Simulation summary

Mg17InAl11 in Cm was studied in r2SCAN meta-GGA, where its In 5s projected DOS at the Fermi level (states/eV per In atom) equals 0.076, its In 5p projected DOS at the Fermi level (states/eV per In atom) equals 0.31 and its Al 3p projected DOS at the Fermi level (states/eV per Al atom) equals 0.31.

Within r2SCAN meta-GGA, Mg3PdGa3Si2 in P-62m is found to have a Pd 4d projected DOS at the Fermi level (states/eV per Pd atom) of 0.044, a Ga 4s projected DOS at the Fermi level (states/eV per Ga atom) of 0.037, a Ga 4p projected DOS at the Fermi level (states/eV per Ga atom) of 0.19 and a Si 3p projected DOS at the Fermi level (states/eV per Si atom) of 0.30.

ScMoGe in P4/nmm was studied in r2SCAN meta-GGA, where its Sc 3d projected DOS at the Fermi level (states/eV per Sc atom) equals 1.19, its Mo 4d projected DOS at the Fermi level (states/eV per Mo atom) equals 0.70, its Ge 4s projected DOS at the Fermi level (states/eV per Ge atom) equals 0.021 and its Ge 4p projected DOS at the Fermi level (states/eV per Ge atom) equals 0.14.

Heusler ScPd2Sn was studied in r2SCAN meta-GGA, where its Sc 3d projected DOS at the Fermi level (states/eV per Sc atom) equals 0.56, its Pd 4d projected DOS at the Fermi level (states/eV per Pd atom) equals 0.24, its Sn 5s projected DOS at the Fermi level (states/eV per Sn atom) equals 0.035 and its Sn 5p projected DOS at the Fermi level (states/eV per Sn atom) equals 0.48.